Simulation summary

HSE12s gives Sc3O (space group P6322) a D(E) averaged from about 0.2 eV below to about 0.2 eV above E_F of 0.833 states/eV per atom.
DFT (LDA) gives a calcium dopant on a strontium site (Ca_Sr) in scheelite-type SrMoO4 (space group I41/a) (1 in 8) a computed largest eigenvalue gap in the neighborhood of the Fermi level of 3.601 eV and a computed ε(lowest unoccupied) − ε(highest occupied) of 3.601 eV.
DFT-r2SCAN gives a neutral platinum antisite on the indium site (Pt_In) in Pt4InP (space group P4/mmm) (24-atom cell, from the pure elements) a formation enthalpy of 2.07 eV.
TASK predicts that a (111) slab of K2Po (space group Fm-3m) (9.6 Å film) has a VBM depth below vacuum of 3.40 eV.
DFT-r2SCAN gives an ultrathin sheet of CaOCl a conduction band minimum below the vacuum level of 4.18 eV.
DFT-r2SCAN predicts that a gold dopant on a cobalt site (Au_Co) in Nb2Fe3Co (space group R-3m) (1 in 4) has an a-axis lattice constant of 4.899 Å, a cell parameter along the c axis of 12.06 Å, a ⟨d⟩ from the doped site to its 6 NNs of 2.554 Å and a volume change per atom of 2.169 %.
MACE-MPA-0 (machine-learned potential) predicts that a neutral zirconium interstitial (Zr_i) in ScZr4 (space group C2/m) (30-atom cell, Sc-rich) has a formation enthalpy of 2.62 eV.
DFT-PBEsol predicts that BaSrSn2F12 (space group R-3m) has an onset of the high-absorption region (α ≥ 10/μm) of 6.159 eV, a 589 nm reflectivity of 5.073 %, an index of refraction at 589 nm of 1.581, an optical extinction coefficient at a wavelength of 589 nm of 0.000, an index of refraction at 193 nm of 1.889 and an optical extinction coefficient at a wavelength of 193 nm of 0.237.
DFT-HSE06 predicts that Cl substituting for S in Sc4ZnS2 (space group P21/m) (1 in 8) (remark: doubtful: it includes the strain energy of another functional's geometry) has a substitutional energy of 1.68 eV.
DFT-r2SCAN gives a selenium dopant on a carbon site (Se_C) (next to 3 Nb and 3 Ti) in TiNb3C2N2 (space group R3m) (1 in 8) (remark: doubtful) a substitutional energy of 2.66 eV.
DFT-PBEsol gives a (11-20) film of NaTiS2 (about 10 Å thick) an a-axis lattice constant of 6.016 Å, a cell length b of 6.988 Å, a mean nearest-neighbour (NN) spacing of 2.453 Å and a thickness t measured between outermost atomic centres of 9.126 Å.
GW (G₀W₀@PBEsol) gives a neutral O vacancy in SrHfO3 (space group R-3) (30-atom cell) a computed largest eigenvalue gap in the neighborhood of the Fermi level of 2.787 eV and a computed ε(lowest unoccupied) − ε(highest occupied) of 2.596 eV. Experiment gives undoped SrHfO3 (cubic perovskite, Pm-3m) a band gap of 6.1 eV.
r²SCAN+SOC predicts that a neutral nitrogen interstitial (N_i) in Ba3RuN3 (space group P63/m) (28-atom cell) has a D(E) averaged from about 0.4 eV below to about 0.4 eV above E_F of 0.629 states/eV per atom.
DFT-HSE06 predicts that the (100) surface of Si (space group C2/m) (12.0 Å film, hydrogen-capped) has a conduction band minimum below the vacuum level of 3.47 eV.
optB86b-vdW predicts that MnAl (space group Pm-3m) has a D(E) averaged from about 0.4 eV below to about 0.4 eV above E_F of 1.171 states/eV per atom and a spin polarization near the Fermi level of -56.45 %.
DFT-r2SCAN gives NbWO5 (space group C2/c) an a-axis lattice constant of 8.464 Å, a cell length b of 6.086 Å, a cell parameter along the c axis of 7.309 Å, a density of 6.982 g/cm^3, a mean nearest-neighbour (NN) spacing of 1.917 Å and a lattice angle β of the conventional cell of 115.7 °.
DFT-r2SCAN gives a (11-20) slab of Y2InP (space group R-3m) (5.8 Å film) a computed band gap of 0.00 eV.
HISS predicts that a tungsten dopant on a vanadium site (W_V) in VNi2Ga (space group I4/mmm) (1 in 8) (remark: doubtful: it relaxed to a cell whose proportions differ from the given one's by over 8%) has a D(E) averaged from about 0.4 eV below to about 0.4 eV above E_F of 0.404 states/eV per atom.
DFT (LDA) gives a neutral boron antisite on the phosphorus site (B_P) in B2NP (space group P-4m2) (64-atom cell, from the pure elements) (remark: doubtful: it includes the strain energy of another functional's geometry) a formation enthalpy of 1.19 eV.
DFT-r2SCAN predicts that a cobalt dopant on a nickel site (Co_Ni) in Mg2Sc3Ni3 (space group P63/mcm) (1 in 12) has a D(E) averaged from about 0.4 eV below to about 0.4 eV above E_F of 0.760 states/eV per atom.
mBEEF gives the (001) surface of SrCa2Ir (space group Cmcm) (4.6 Å film) a D(E) averaged from about 0.2 eV below to about 0.2 eV above E_F of 0.551 states/eV per atom.
optB88-vdW predicts that a (010) slab of Pd5Au (space group C2/m) (8.3 Å film) (remark: doubtful: it includes the strain energy of another functional's geometry) has a surface formation energy of 1.84 J/m².
DFT-HSE06 predicts that TiTaNbRu3 (space group P4mm) has a computed band gap of 0.00 eV.
r²SCAN+rVV10 gives Pb substituting for Al (site 3 of 5) in Ga2Al5Sb7 (space group R3m) (20% Pb) (remark: doubtful: the moment doesn't fit the electron count, so bands are partly filled on this k-mesh) a net spin magnetisation per cell of 0.560 μ_B and a largest on-site spin moment of 0.121 μ_B.